Computed values

| formula | symmetry | case | theory | remark | surface energy [J/m2] |
|---|---|---|---|---|---|
| B4HfNb2 | Immm, orthorhombic | (100) facet, thickness t = 7.9 Å | HSEsol | doubtful: it includes the strain energy of another functional's geometry | 3.82 |
| CuHfZr2 | P4/mmm, tetragonal | (110) facet, thickness t = 6.7 Å | optB88-vdW | doubtful: it includes the strain energy of another functional's geometry | 1.84 |
| TiPtCuAl | F-43m | (110) surface, 8.6 Å film | r²SCAN | - | 1.83 |
| MgVO3 | Cmcm | (010) surface, 20.3 Å film | GGA-PBEsol | - | 0.81 |
| MgAu2Sn | Fm-3m | (110) surface, 9.5 Å film | r2SCAN+SOC | doubtful: it includes the strain energy of another functional's geometry | 0.56 |
| AlNaSe2 | I4/mcm, tetragonal | (100) facet, thickness t = 15.1 Å | HSE06 | - | 0.14 |
| Ag6Ba2La | P6/mmm, hexagonal | (10-10) facet, thickness t = 14.4 Å | r2SCAN+SOC | doubtful: it includes the strain energy of another functional's geometry | 0.71 |
| MnBiS2Cl | Pnma | (010) surface, 3.8 Å film | GGA-PBEsol | not the ground state | 0.28 |
| Gd2S3-type O3Sc2 | - | (100) facet, thickness t = 5.6 Å | HSE06 | - | 0.72 |
| cubic double perovskite Cl6Cs2InK | - | (110) facet, thickness t = 15.4 Å | r²SCAN | - | 0.19 |
| C4HfMoTi2 | C2/m, monoclinic | (010) facet, thickness t = 4.6 Å | r2SCAN+SOC | doubtful: it includes the strain energy of another functional's geometry | 3.52 |
| AlCr2 | P-3m1, trigonal | (10-10) facet, thickness t = 3.5 Å | HSE06 | doubtful: it includes the strain energy of another functional's geometry | 3.05 |
| MoNb8V2 | C2/m, monoclinic | (100) facet, thickness t = 15.1 Å | MACE-MPA-0 (machine-learned potential) | - | 2.27 |
| BeTe2Zn | P3m1, trigonal | (11-20) facet, thickness t = 4.1 Å | r²SCAN | - | 0.24 |
| Ba2SbSnP | P21/m | (010) surface, 4.6 Å film | PET-OMat-S (machine-learned potential) | - | 0.36 |
| AlIrRhZn | F-43m, cubic | (110) facet, thickness t = 6.3 Å | HSE06 | doubtful: it includes the strain energy of another functional's geometry | 2.24 |
| Zr2TiO6 | P42/mnm | (101) surface, 8.5 Å film | LDA | doubtful: it includes the strain energy of another functional's geometry | 1.25 |
| Na3As-type Na3P | - | (10-10) facet, thickness t = 8.5 Å | GGA-PBEsol | - | 0.75 |
| CuHf5Rh4 | P4/mmm, tetragonal | (110) facet, thickness t = 4.6 Å | PET-MAD-S 1.6 (machine-learned potential) | - | 1.65 |
| IrRu3 | Imm2, orthorhombic | (100) facet, thickness t = 8.1 Å | PET-OMAD-S (machine-learned potential) | - | 3.64 |
| GdRuSi | P4/nmm, tetragonal | (100) facet, thickness t = 10.4 Å | GGA-PBEsol | - | 1.75 |
| As2AuTi6 | P-62m, hexagonal | (10-10) facet, thickness t = 18.2 Å | PET-MAD-S 1.6 (machine-learned potential) | - | 1.90 |
| Ni4Ti | I4/m, tetragonal | (110) facet, thickness t = 11.9 Å | MS1 | doubtful: it includes the strain energy of another functional's geometry | 2.66 |
| VPt3 | Pm-3m | (311) surface, 7.0 Å film | GGA-PBEsol | - | 2.40 |
| Al6La2Pd | P-3m1, trigonal | (10-10) facet, thickness t = 21.0 Å | r²SCAN | - | 0.95 |
| NbCoP | P-62m | (10-10) surface, 15.6 Å film | HISS | doubtful: it includes the strain energy of another functional's geometry | 3.05 |
| AuCoIn | P3m1, trigonal | (11-20) facet, thickness t = 8.9 Å | HSE06 | doubtful: it includes the strain energy of another functional's geometry | 0.71 |
| BiPd2Sr | Pna2_1, orthorhombic | (010) facet, thickness t = 9.7 Å | PET-OMAD-S (machine-learned potential) | - | 0.78 |
| SScSe | C2/m, monoclinic | (110) facet, thickness t = 14.5 Å | LDA | doubtful: it includes the strain energy of another functional's geometry | 0.91 |
| PdRb2SSe | Cmc2_1, orthorhombic | (100) facet, thickness t = 3.7 Å | r²SCAN | - | 0.48 |
| Au2GaLaSn | P4/nmm, tetragonal | (100) facet, thickness t = 4.5 Å | MACE-MPA-0 (machine-learned potential) | - | 0.70 |
| Ba2CaIn2Sb4 | C2/m, monoclinic | (010) facet, thickness t = 10.2 Å | rev-vdW-DF2 | doubtful: it includes the strain energy of another functional's geometry | 0.62 |